Calculated properties

| Crystal | Space group | Case | Method | Remark | Result |
|---|---|---|---|---|---|
| C-type lutetium disilicate | - | Bi_Si center, 1/8 substitution | WC | - | total spin moment per cell 1 μB; largest single-site spin moment (m_max) 0.332 μB |
| PtAgF4 | Fmmm | Co substituting for Pt, 1 in 4 | HISS | doubtful: it relaxed to a cell whose proportions differ from the given one's by over 8% | total spin moment per cell 5 μB; largest single-site spin moment (m_max) 1.824 μB |
| Ba₂AgO₆I | R3̄, rhombohedral | V_Ba⁰ center, 40 atoms per supercell | DFT-PBEsol | doubtful: the moment doesn't fit the electron count, so bands are partly filled on this k-mesh | total spin moment per cell 0.736 μB; largest single-site spin moment (m_max) 0.080 μB |
| Zn₃Ta₂O₈ | C2/c, monoclinic | Bi_Zn center (site 1 of 2), 1/6 substitution | r²SCAN+D3(BJ) | - | total spin moment per cell 1 μB; largest single-site spin moment (m_max) 0.166 μB |
| MnTe₂S₆ | C2/m, monoclinic | Teᵢ⁰ center, 27 atoms per supercell | r²SCAN+rVV10 | doubtful | total spin moment per cell 9 μB |
| KGdTe₂ | R3̄m, rhombohedral | V_K⁰ center, 28 atoms per supercell | DFT-PBEsol | doubtful | total spin moment per cell 48.49 μB; largest single-site spin moment (m_max) 6.956 μB |
| Mg₃Cd₃S₄Te₂ | Cm, monoclinic | Mgᵢ⁰ center, 36 atoms per supercell | DD-r²SCANH | - | total spin moment per cell 0.000 μB; largest single-site spin moment (m_max) 0.000 μB |
| α-cristobalite GeO2 | P41212 | P substituting for O, 1 in 16 | DFT-r2SCAN | - | total spin moment per cell 1 μB; largest single-site spin moment (m_max) 0.482 μB |
| barium hexafluoroplumbate(IV) | R3̄m, rhombohedral | O_F center, with 8.33% oxygen | SCAN | - | total spin moment per cell 1 μB; largest single-site spin moment (m_max) 0.790 μB |
| Sb₄Te₃ | R3̄m, rhombohedral | Mn_Sb center (site 4 of 4), with 12.5% manganese | DFT (LDA) | doubtful: the moment doesn't fit the electron count, so bands are partly filled on this k-mesh | total spin moment per cell 4.386 μB; largest single-site spin moment (m_max) 3.843 μB |
| delafossite YCuO₂ | R3̄m, rhombohedral | P_O center, 1/26 substitution | DD-RSH-CAM | - | total spin moment per cell 1 μB; largest single-site spin moment (m_max) 0.315 μB |
| ZnGaAlS₄ | I4̄, tetragonal | Cu_Zn center, 1/5 substitution | MS-PBEl | - | total spin moment per cell 1 μB; largest single-site spin moment (m_max) 0.435 μB |
| VRh₂Ga | I4/mmm, tetragonal | Ag_Rh center, 1/16 substitution | r²SCAN+rVV10 | doubtful | total spin moment per cell 7.199 μB |
| In₃SeF₇ | - | O_F center (site 1 of 3) in a sheet, 1/21 substitution | DFT-PBEsol | - | total spin moment per cell 1 μB; largest single-site spin moment (m_max) 0.183 μB |
| BaSr2MgSi2O8 | P-3m1 | In substituting for Si, 1 in 6 | DFT-PBEsol | - | total spin moment per cell 1 μB; largest single-site spin moment (m_max) 0.456 μB |
| Hf₂Sn₂S₇Se | Pm, monoclinic | Bi_Sn center (next to 4 S and 2 Se), 1/4 substitution | HSE06+D3(BJ) | doubtful | total spin moment per cell 0.500 μB; largest single-site spin moment (m_max) 0.082 μB |
| YSO | Cmce, orthorhombic | Cuᵢ⁰ center, 36 atoms per supercell | r²SCAN+D3(BJ)-ATM | doubtful | total spin moment per cell 0.333 μB; largest single-site spin moment (m_max) 0.093 μB |
| Cs₂NaVO₄ | P2₁/m, monoclinic | Cuᵢ⁰ center, 32 atoms per supercell | r²SCAN+D3(BJ)-ATM | - | total spin moment per cell 1 μB; largest single-site spin moment (m_max) 0.361 μB |
| trirutile Ta₂VO₆ | - | Ag_Ta center, 1/8 substitution | DFT-r2SCAN | not the ground state | total spin moment per cell 8.001 μB; largest single-site spin moment (m_max) 1.864 μB |
| common salt | Immm, orthorhombic | S_Cl center, doped at 1 in 16, biaxially strained by +0.75% in the (110) plane | revTPSS | - | total spin moment per cell 1 μB; largest single-site spin moment (m_max) 0.487 μB |
| BaMg₂As₂O₈ | R3̄, rhombohedral | Mo_As center, 1/8 substitution | N12 | - | total spin moment per cell 1.001 μB; largest single-site spin moment (m_max) 0.715 μB |
| Hf3SnS8 | P2/m | Nb substituting for Hf (site 1 of 2), 1 in 6 | r²SCAN+D3(BJ) | - | total spin moment per cell 1 μB; largest single-site spin moment (m_max) 0.481 μB |
| FePSe | P2₁/c, monoclinic | V_P⁰ center, 48 atoms per supercell | DFT-PBEsol | - | total spin moment per cell 0.993 μB; largest single-site spin moment (m_max) 0.514 μB |
| In₃Al₂AsSb₄ | Imm2, orthorhombic | V_Al⁰ center (next to 2 As and 2 Sb), 30 atoms per supercell | r²SCAN+D4 | doubtful: the moment doesn't fit the electron count, so bands are partly filled on this k-mesh | total spin moment per cell 1.115 μB; largest single-site spin moment (m_max) 0.199 μB |
| antiperovskite Ca3SnO | Pm-3m | P substituting for Sn, 1 in 8 | DFT-r2SCAN | doubtful | total spin moment per cell 0.250 μB; largest single-site spin moment (m_max) 0.006 μB |
| MnIn2S2Se2 | C2 | neutral S vacancy, 35-atom cell | DFT-PBEsol | - | total spin moment per cell 25 μB; largest single-site spin moment (m_max) 4.114 μB |
| In₇P₂Sb₅ | Cm, monoclinic | V_In⁰ center (site 7 of 7), 42 atoms per supercell | DFT-r2SCAN | doubtful | total spin moment per cell 1 μB |
| chalcopyrite magnesium silicon arsenide | - | Re_Mg center, 1/16 substitution | r²SCAN+rVV10 | - | total spin moment per cell 1 μB; largest single-site spin moment (m_max) 0.453 μB |
| CuPtF₆ | P1̄, triclinic | vanadium substitutional on Pt, 1/6 substitution | DFT-HSE06 | doubtful | total spin moment per cell 5 μB; largest single-site spin moment (m_max) 0.939 μB |
| CaGeP2O8 | C2/c | neutral P interstitial, 48-atom cell | DFT-r2SCAN | - | total spin moment per cell 1 μB; largest single-site spin moment (m_max) 0.250 μB |
| Ga3Al4As6Sb | Imm2 | neutral Ga vacancy (site 2 of 3), 28-atom cell | N12 | doubtful | total spin moment per cell 0.000 μB; largest single-site spin moment (m_max) 0.000 μB |
| InAl₆N₇ | Imm2, orthorhombic | Mg_Al center (site 2 of 3), with 8.33% magnesium | DFT-PBEsol | doubtful: the moment doesn't fit the electron count, so bands are partly filled on this k-mesh | total spin moment per cell 0.875 μB; largest single-site spin moment (m_max) 0.156 μB |